Mo2 Ni1 Rh1 (I4/mmm, tetragonal)
functional: DFT-r2SCAN
lattice constant a: 3.750 Å
lattice constant c: 7.842 Å
density: 10.64 g/cm³
mean distance to the nearest neighbour: 2.652 Å
shortest distance between two atoms: 2.652 Å

Mo1 Si1 V2 (Ama2, orthorhombic)
functional: DFT-r2SCAN
computed band gap: 0.00 eV

NaBH3 (P-1), (010) surface, 12.7 Å film
functional: DFT-HSE06
electron affinity: 0.61 eV

CaIr4Si2 (P42/mnm)
functional: DFT-r2SCAN
energy of formation: -0.71 eV/atom

TaSi2 (P3112), Sn substituting for Si, 1 in 18
functional: LAK
remark: doubtful: it includes the strain energy of another functional's geometry
substitution energy: 1.97 eV

GeAs2 (germanium diarsenide) (C2/m, monoclinic)
functional: DFT-HSE06
density of states within about 0.4 eV of the Fermi level: 0.378 states/eV per atom
energy of mixing from Ge and As in the R-3m structure: -32.91 meV/atom

Al2 Pt1 Rh1 (Cmmm, orthorhombic), neutral Al vacancy, 32-atom cell, from the pure elements
functional: SCAN+rVV10
remark: doubtful: it includes the strain energy of another functional's geometry
defect formation energy: 2.46 eV

(001) ordered NiGe0.5Si0.5 surface (P2_1/m, monoclinic), 5.7 Å film
functional: SevenNet-l3i5 (machine-learned potential)
surface energy: 1.02 J/m2

(100) La2 Ru1 Zn4 surface (P4/nmm, tetragonal), 3.5 Å film
functional: PBEsol+DMFT
largest lasting moment of a d shell in the paramagnet: 0.108 μB
largest instantaneous moment of a d shell: 1.397 μB
mass enhancement of the quasiparticles: 1.071

Cu3 Ga2 Sc1 (P6_3/mmc, hexagonal), neutral native Ga interstitial, 36-atom cell, from the pure elements
functional: DFT-r2SCAN
defect formation energy: 1.14 eV

Ba2 Ga1 Pd4 Sb3 (P-4m2, tetragonal), neutral antisite Ga on the Pd sublattice (site 2 of 3), 30-atom cell
functional: DFT-r2SCAN
density of states within about 0.4 eV of the Fermi level: 0.461 states/eV per atom

La2 Pd1 Zn1 (P2_1/m, monoclinic)
functional: PET-MAD-S 1.6 (machine-learned potential)
remark: doubtful: it relaxed to a cell whose proportions differ from the given one's by over 8%
shear modulus (Hill average): 11.41 GPa
Young's modulus (Hill average): 31.88 GPa
Poisson's ratio (Hill average): 0.397
longitudinal speed of sound in a polycrystal: 3.072 km/s
transverse speed of sound in a polycrystal: 1.268 km/s
elastic Debye temperature: 143.7 K